First-principles data

According to scalar-relativistic r2SCAN, a pair of neutral Ir and Bi atoms in vacuum (lowest electronic state found, positive if the Bi end is positive) has a dipole moment with the atoms 0.45 Å apart of -0.34 D, a dipole moment with the atoms 0.5 Å apart of 1.56 D, a dipole moment with the atoms 0.6 Å apart of 3.01 D, a dipole moment with the atoms 0.7 Å apart of 3.06 D, a dipole moment with the atoms 0.8 Å apart of 3.09 D and a dipole moment with the atoms 0.9 Å apart of 2.97 D.

According to PBEsol on rescaled r2SCAN geometries, a free-standing 1.42 nm thick (111) film of cubic scandium trialuminide in Pm$\bar{3}$m, no. 221 (6 atomic layers, 300 K, current along [10-1]) (remark: not checked against measurements) has a ballistic conductance normalised to width of 6.82 G₀/nm, a ballistic conductance normalised to cross-sectional area of 0.375 ×10¹⁵ S/m², a ballistic conductance per area normalized to the bulk value of 0.650 and a CRTA conductivity divided by the bulk value at identical τ of 0.385.

According to RPBE, Pt(111)-supported Al6 cluster (lowest form found, unreacted with the surface) (remark: the same calculation in r2SCAN+rVV10 missed its lab check; rests on an intact structure that is metastable against reacting with the surface) has a −E$_{form}$ per atom of the adsorbed cluster, relative to isolated adatoms (positive = stable) of -0.14 eV, a dissociation energy for loss of one atom as an isolated adatom of -0.27 eV, an E/atom above the bulk metal of -1.12 eV, a cohesive energy per atom of the adsorbed cluster, including its bonding to the surface, vs. free atoms (positive = bound) of 4.28 eV and a dissociation energy into adsorbed 3-atom and 3-atom clusters of -0.45 eV.

According to r2SCAN+rVV10 with PBEsol's Born charges and ε∞, rutile TiO$_2$ ((100) film clamped to the lattice of RuO2, space group Pnn2, the ideal rutile cell's axes, single domain at 0 K and fixed strain) (remark: this method missed its lab check; the cell is polar, so this may be a frozen ferroelectric's response; undoped rutile TiO2 comes out much too soft) has a ΔD/(ε$_0$ ΔE) normal to the film between E = ±1 MV/cm of 128, an out-of-plane induced polarization at 1 MV/cm of 11.25 μC cm⁻² and an electrostatic energy density stored at 1 MV/cm along the film normal of 5.70 J/cm³.

According to DFT (PBEsol), wz-Al$_{0.75}$Sc$_{0.25}$N with a cation-site Y concentration of 8.33% ((0001) film at +1% biaxial strain, one quasi-random Al32Sc12Y4N48 cell, single domain) (remark: not checked against measurements) has a stiffness matrix element C11 of 271 GPa, a stiffness matrix element C12 of 140 GPa, a stiffness matrix element C13 of 126 GPa, a stiffness matrix element C33 of 182 GPa and a stiffness matrix element C44 of 97 GPa.

According to r2SCAN meta-GGA, a Ga atom (bonded to 4 O; 3.02 Å from the defect) at interstitial H (charge +1; as a hydroxyl; nearest metals Zn at 2.5 Å, In at 2.8 Å, In at 2.8 Å, Ga at 3.0 Å and In at 3.1 Å) in amorphous InGaZnO4 (cooled at 270 K/ps) (remark: not checked against measurements; a learned potential made the glass; without the cell's charged background, about 0.2 eV higher per unit of positive charge; with the core hole its sign may differ) has a Ga 1s binding energy shift in the initial-state approximation, relative to the Ga mean in the pristine film of 0.07 eV and a Ga 1s binding energy shift in the initial-state approximation, relative to the same atom without the defect of 0.07 eV.

At the ωB97M-V//ωB97X-D3(BJ) level, the gas-phase dissociation TeOF⁻ → TeF + O⁻ (remark: not checked against measurements) shows an E$_{diss}$ at 0 K of 4.27 eV.

At the HISS level, interstitial Au in α-Al2O3 in R-3c (net spin 0 μB at charge +1 and 1 μB at charge 0, in a metastable form at charge +1) (remark: one charge is never the lowest (negative U); such values missed their lab check) shows a vertical emission energy for radiative electron capture at charge state +1 of 1.38 eV, a vertical optical transition energy for electron ionization at q = 0 of 4.46 eV, a vertical luminescence energy for valence-band hole capture, initial defect charge 0 of 4.98 eV and a vertical photoionization energy for hole emission from charge state +1 of 8.06 eV.

At the PBEsol on r2SCAN geometries level, amorphous silicon oxycarbide with 9% C and without H, containing one interstitial Ga atom (charge +1, Fermi level at mid-gap, mean over cells' lowest sites) (remark: not checked against measurements; the glass is a bond-switching model) shows a solution energy relative to bulk Ga of 0.88 eV and an E$_{sol}$ vs. isolated Ga atom of -2.18 eV.

According to scalar-relativistic PBE0, a pair of neutral He and Ca atoms in vacuum (lowest electronic state found, head-on collision, by centre-of-mass energy) (remark: not checked against measurements) has a r$_{min}$(E = 1000 eV) of 0.2021 Å and a r$_{min}$(E = 3000 eV) of 0.1026 Å.

At the detailed balance with unit sticking on rev-vdW-DF2 level, CH$_2$CHCHO* on Ni(111) (remark: this method missed its lab check on binding energies) shows a log10(k$_d$/s⁻¹) for desorption at 200 °C of -0.7, a log10(k$_d$/s⁻¹) for desorption at 300 °C of 2.6 and a log10(k$_d$/s⁻¹) for desorption at 400 °C of 4.9.

According to r2SCAN+rVV10, the reaction [C2H3O2]* + MoO2Br2 → Br* + [C2H3O2]MoO2Br at a full inhibitor layer of acetic acid (bound by AcOH + OH* → C2H3O2* + H2O; 3.4 per nm²) on a-SiO$_2$ with an OH site density of 4.1 sites/nm² (1.45 nm² cell) (remark: not checked against measurements; one patch of a glass that a learned potential made; the by-product is still bonded; the slab has a lower form) has a reaction energy from separated reactants to an intermediate with the byproduct still bound of 0.51 eV.

At the rev-vdW-DF2 level, Br at the P site of monolayer black phosphorus (free-standing) (remark: not checked against measurements) shows a formation energy when neutral (from solid Br and black P) of 0.78 eV and a formation energy when neutral (with P from the monolayer itself and the rest from the elements) of 0.88 eV.

At the r2SCAN-D4//ωB97X-D3(BJ) level, the gas-phase ion-pair dissociation e⁻ + SbF$_2$Br → SbFBr⁺ + F⁻ + e⁻ (remark: not checked against measurements) shows an E$_{th}$ (thermochemical, 0 K) of 9.82 eV.

According to RPBE + Boltzmann transport with electron-phonon scattering, tetragonal lanthanum dicarbide in I4/mmm, no. 139 (remark: the same calculation in r2SCAN missed its lab check on Hall coefficients for a constant mean free path) has an ordinary Hall coefficient R$_0$ at 295 K in a weak field parallel to a (negative for electron-like carriers) of -3.27 ×10⁻¹⁰ m³/C, a weak-field ordinary Hall constant at 295 K for a c-axis field (positive if hole-like) of -2.59 ×10⁻¹⁰ m³/C, an ordinary R$_H$ at 295 K (low-field limit, directional average, negative if electron-like) of -3.04 ×10⁻¹⁰ m³/C and a phonon-limited Hall mobility at 295 K from direction-averaged transport coefficients of 16 cm2/V·s.

According to r2SCAN+rVV10, the reaction Mo(C6H6)2 → C12H11Mo* + H* (by C-H scission) at a full inhibitor layer of bis(dimethylamino)dimethylsilane (bound by SiMe2(NMe2)2 → SiC4H12N* + C2H6N*; 1.3 per nm²) on clean W(110) (1.48 nm² cell) (remark: the inhibitors move aside, over an unknown barrier) has a Bader net atomic charge of the reacting C at the saddle point of -0.27 e and a Bader net atomic charge of the reacting H at the saddle point of -0.10 e.

According to LAK with a full core hole on r2SCAN geometries, an O atom (of a hydroxyl; neighbours In at 2.23 Å (which has 6 O), In at 2.28 Å (6 O), In at 2.38 Å (6 O), In at 2.58 Å (6 O); H at 0.970 Å; 0.97 Å from the defect) at interstitial H (charge +1; as a hydroxyl; nearest metals In at 2.5 Å, In at 2.5 Å, In at 2.6 Å, In at 2.7 Å and In at 2.8 Å) in amorphous In2O3 (1 eV broadening, energy scale calibrated to ZnO's measured peak) (remark: such values missed their lab check; a learned potential made the glass) has a X-ray absorption onset E$_{onset}$ at the O K edge (0.25 Mb criterion) of 533.60 eV, an O K-edge absorption centroid position in the 528–548 eV window of 539.26 eV, a X-ray absorption peak energy E$_p$ (O K edge, 1st of 2 peaks) of 536.0 eV and a photon energy of O K-edge absorption peak 2 of 2 of 539.6 eV.

According to r2SCAN-D4/SMD//B3LYP-D4, Ge–Ge bond scission in the Ge model cluster Ge(GeH$_3$)$_3$–GeH$_3$ by F⁻(aq) (3 further explicit waters, etchant at 1 mol/L, direct path with no adduct) (remark: this method missed its lab check) has a relative Gibbs energy of the pre-reactive complex (25 °C, separated reactants as zero) of 33.0 kJ/mol, a ΔG of the intermediate vs. separated reactants (bond broken, new group bound to the center, 25 °C) of 146.9 kJ/mol, a free energy of the second transition state (Ge–O bond formation and hydrogen transfer) with respect to the isolated reactants at 25 °C of 160.7 kJ/mol and a product-complex free energy at 25 °C, referenced to the free reactants of 89.8 kJ/mol.

At the ωB97M-V//ωB97X-D3(BJ) level, gaseous MoO(OH) (name: hydroxooxomolybdenum) shows a Mo(5s) character of the attached electron's orbital at the anion's equilibrium geometry of 66 %, a Mo(4d) character of the attached electron's orbital at the anion's equilibrium geometry of 25 %, an O(2p) character of the attached electron's orbital at the anion's equilibrium geometry of 5 % and an excess-electron orbital RMS radius (optimised anion) of 2.2 Å.

At the PBE0-D3(BJ) level, gaseous cyclo[CH2CH2CH2CHCH] shows a shortest C-H distance of 1.080 Å, a largest C-H bond distance of 1.10 Å, a d$_{min}$(C-C) of 1.330 Å and a maximum C-C bond length of 1.54 Å.

At the transition-state theory on r2SCAN+rVV10 level, the reaction [C7H5O2]* + MoCl5 → Cl* + [C7H5O2]MoCl4 at a full inhibitor layer of benzoic acid (bound by PhCOOH + NH2* → C7H5O2* + NH3; 4.3 per nm²), less one molecule per cell, on amorphous Si$_3$N$_4$ with 4.3×10¹⁴ cm⁻² NH$_2$ and 4.3×10¹⁴ cm⁻² NH (1.16 nm² cell, gas at 10 Pa) (remark: not checked against measurements; its edge-sharing tetrahedra may be unusually reactive; one patch of a glass that a learned potential made; the slab has a lower form; with estimated vibrations) shows a log10 of the prefactor of the reaction from the adsorbed state in s⁻¹ at 400 °C of 10.7 and a log k (base 10, k in s⁻¹) for the surface reaction from the adsorbed state at 400 °C of -5.6.

According to r2SCAN+rVV10//rev-vdW-DF2, the reaction Rh(C2H4)2Cp(g) + 15/2 H2(g) → Rh(s) + 2 C2H4(g) + 5 CH4(g) (remark: this method missed its lab check, putting depositions too far uphill) has a ΔE$_{elec}$ of reaction of -6.28 eV, a ΔG$_{rxn}$ (200 °C, each gas at 1 bar) of -4.86 eV, a ΔG$_{rxn}$ (300 °C, each gas at 1 bar) of -4.78 eV and a ΔG$_{rxn}$ (400 °C, each gas at 1 bar) of -4.68 eV.

At the rev-vdW-DF2 level, interstitial nitrogen just below the molybdenum (110) surface (1.8 N atoms/nm², most stable site 2.15 to 4.3 Å deep) shows a wavenumber ν̃ of the lowest of three localised nitrogen vibrations in a static lattice of 404 cm-1, a second lowest of the three N normal-mode frequencies in a rigid host of 418 cm-1 and a frequency ν of the stiffest of the three localized N modes with the host held fixed of 794 cm-1.

According to r2SCAN (VASP), interstitial Cu at the quadruple Shockley stacking fault (4,4) on (0001) in SiC in P63mc (4H polytype, Zhdanov numbers counted towards the Si face, charge +1) (remark: not checked against measurements; uncertain by about 0.01 eV from the potential step across the fault) has a ΔE$_{seg}$ (most stable site in or adjacent to the polar fault vs. the side where the guest is lower in energy, < 0 if bound) of 0.050 eV.

At the ωB97M-V//ωB97X-D3(BJ) level, H⁻ production by DEA to gas-phase BH$_2$(NCO) with BH(NCO) as the neutral fragment (remark: not checked against measurements) shows an E$_{th}$ (thermochemical, 0 K) of 3.63 eV.

According to RPBE ΔSCF on r2SCAN+rVV10 geometries, a Hf atom (bonded to 4 F, and to O of the surface) of intact adsorbed HfF4 on Ru(0001) slab with an ordered (2×2) overlayer of O adatoms in threefold hcp positions (¼ monolayer) (coverage 0.99 per nm²) (remark: not checked against measurements; less sure for a transition metal in a compound) has a ΔE$_B$(Hf 4f7/2) relative to Hf bound to 4 F in HfF$_4$(g), with the adsorbate-free work function φ added to the Fermi-referenced E$_B$ of -3.46 eV.

According to LDA on rescaled PBEsol geometries, the (1 1 -1) surface of tungsten disilicide (C11b structure, unreconstructed, vicinal to (110), third lowest-energy edge termination in PBEsol at midway chemical potentials, whose least coordinated atom is W with 5 neighbours, with 1 fewer Si atom per period than the crystal and its terraces would have) (remark: not checked against measurements) has an electron work function of 4.18 eV.

At the ωB97M-V//PBE0-D3(BJ) in PySCF level, the gas-phase reaction SiH2Br2 + NH3 → SiH2Br(NH2) + HBr (remark: not checked against measurements; the barrier from the reactants' complex may be much higher) shows a single-step enthalpy of the transition state relative to separated reactants at 298 K of 21.4 kJ/mol.

According to r2SCAN+rVV10//rev-vdW-DF2, MoBr3 in P63/mcm (remark: not checked against measurements; has imaginary modes; open d shells are described poorly without a U) has a formation energy (from solid Mo and Br₂ gas) of -1.00 eV per atom.

According to r2SCAN+rVV10, one Zr atom on free-standing monolayer 1T-SnS2 with one S vacancy in the upper face (at the transition state for passing through) (remark: the highest hop lies on one face, not in the crossing) has an energy required to deform the sheet of 2.41 eV.

At the ωB97M-V//r2SCAN+rVV10 level, N2O adsorbed on Ge(100)-(2×1), with one H on each dimer atom (coverage 0.78 per nm², intact) (remark: not checked against measurements) shows an energy of adsorption, negative when adsorption is favorable of -0.23 eV.

According to ωB97M-V/SMD//B3LYP-D4, the aqueous cleavage of the Si-Si bond of Si(BH3⁻)(SiH3)(OH)-SiH3 (a cluster model of silicon with boron) by F⁻ (3 further explicit waters, etchant at 1 mol/L, direct path with no adduct) (remark: this method missed its lab check; continuum solvation is poor at so high a charge) has a relative Gibbs energy of the pre-reactive complex (25 °C, separated reactants as zero) of 24.2 kJ/mol, a Gibbs free energy of the first transition state (Si-F bond formation and Si-Si bond cleavage) relative to the separated reactants at 25 °C of 78.4 kJ/mol, a ΔG of the intermediate vs. separated reactants (bond broken, new group bound to the center, 25 °C) of 48.7 kJ/mol, a Gibbs free energy change from the isolated reactants to the second transition state (hydrogen transfer) at 25 °C of 59.8 kJ/mol and a product-complex free energy at 25 °C, referenced to the free reactants of -41.4 kJ/mol.